Computed values

[B3LYP-D4/C-PCM with no outer waters] aqueous-phase [Ce(C2H3O2)2(H2O)6]2+, bicapped square antiprismatic, singlet, ligand bound by 4 carboxyl O; ligand, in any protonation state: acetate: O–H distance for the bond involving the most positive hydrogen atom = 0.972 Å, zero point energy EZP = 646.7 kJ mol⁻¹, coordination number of the Ce center = 10.0
[HSE06] all-amorphous HfO2-on-Al2O3 stack, O atom (bonded to 3 Al at 1.76 to 1.83 Å; 2.5 Å from the defect's centre; 3.8 Å into the amorphous Al2O3 from the other interface) at an O vacancy (charge +2; 5.1 Å into the amorphous Al2O3 from the interface) in a stack (remark: one small model of the interface; includes a wider rearrangement of the stack): q_O (IAO, ground state) = -0.91 e
[RPBE ΔSCF on r2SCAN+rVV10 geometries] adsorbate-free Al(111), Cl atom (bonded to Al of the surface) of the adsorbed product of the step AlCl3 → AlCl2* + Cl*, adsorbed at a surface density of 0.91 × 10¹⁴ per cm² (remark: its lab check passed, but had no case like this; the product may have lower forms): Cl 2p3/2 binding energy (referenced to the Fermi level, calibrated to one measured line) = 198.09 eV
[PBEsol on HSE06 geometries] β-SiC, Ni on the Si site (Ni_Si), 3C, charge state -1, S = 3/2, approximately Td symmetry: integrated spin density summed over all C sites = 1.36 electrons, integrated spin density summed over all Ni sites = 1.24 electrons, integrated spin density summed over all Si sites = 0.40 electrons